Computed values

## S₄Se₄Sn₃W in #6
SCAN+rVV10 results
density of states within about 0.4 eV of the Fermi energy: 0.202 states/eV per atom

## CCaFe in #129
PET-OMat-S (machine-learned potential) results
lowest ω_opt(Γ) (< 0 if imaginary): 117.0 cm⁻¹

## CoFe₄Ga₂ in #166
MACE-MPA-0 (machine-learned potential) results
V/N: 12.2 Å3/atom

## InPd₆V in #123, at p = 5 GPa
TM results
density of states within about 0.2 eV of the Fermi energy: 0.588 states/eV per atom
spin polarisation of the electronic states near the Fermi level: 40.96 %
maximum atom-resolved spin moment: 0.842 μ_B

## Au4In3Sn3 in P2/c
N12 results
remark: doubtful: it includes the strain energy of another functional's geometry
formation energy: -0.09 eV atom⁻¹

## CrPdTe₄ in #10
hybrid DFT (HSE06) results
remark: doubtful: it includes the strain energy of another functional's geometry
formation energy: -0.39 eV atom⁻¹

## Mg2Y6N in Fm-3m
DFT-PBEsol results
density of states within about 0.2 eV of the Fermi energy: 1.193 states/eV per atom

## Si3GeSn2 in P3m1, -1% biaxial strain in the (0001) plane
GFN1-xTB (tight binding) results
V/N: 25.2 Å3/atom